Calculated properties

monoclinic La2 O12 W3 (C2/c), Cu(W) center (4-fold site), substitution level 1/6
functional: HSEsol
remark: doubtful: the cell isn't fully relaxed
calculated widest DOS gap near the Fermi level EF: 3.438 eV
calculated energy gap between occupied and unoccupied states: 3.438 eV
net magnetic moment of the simulation cell (spin only): 1 μ_B
highest spin magnetic moment among all atomic sites: 0.711 μ_B

tetragonal Cl5 Cs2 In1 (I4mm), neutral v(Cl) center (5-fold site), supercell of 32 atoms
functional: DD-r²SCANH
remark: doubtful
calculated widest DOS gap near the Fermi level EF: 3.507 eV

AgCuCdSiS4 (I-4)
functional: DD-r²SCANH
calculated widest DOS gap near the Fermi level EF: 2.369 eV
calculated energy gap between occupied and unoccupied states: 2.369 eV

PdSi3P4 (I-42m)
functional: rSCAN
calculated widest DOS gap near the Fermi level EF: 0.472 eV
calculated energy gap between occupied and unoccupied states: 0.472 eV

trigonal ordered Ga0.5Al0.5Te0.375Se0.625 (P3m1), neutral v(Te) center (site 2 of 3), supercell of 48 atoms
functional: HSE06+D3(BJ)
calculated widest DOS gap near the Fermi level EF: 0.571 eV
calculated energy gap between occupied and unoccupied states: 0.571 eV

tetragonal ordered In0.125Ga0.75Al0.125N (P-4m2), neutral v(Ga) center (site 2 of 2), supercell of 32 atoms
functional: HSE06 hybrid DFT
remark: doubtful
calculated widest DOS gap near the Fermi level EF: 0.941 eV

HgZn5SeTe5 (Cm), neutral Se interstitial, 36-atom cell
functional: evGW0@r²SCAN
calculated widest DOS gap near the Fermi level EF: 1.909 eV
calculated energy gap between occupied and unoccupied states: 1.909 eV

triclinic Cu1 F6 Pt1 (P-1), Cr(Cu) center (site 1 of 2), substitution level 1/6
functional: B3LYP
remark: doubtful
calculated widest DOS gap near the Fermi level EF: 1.565 eV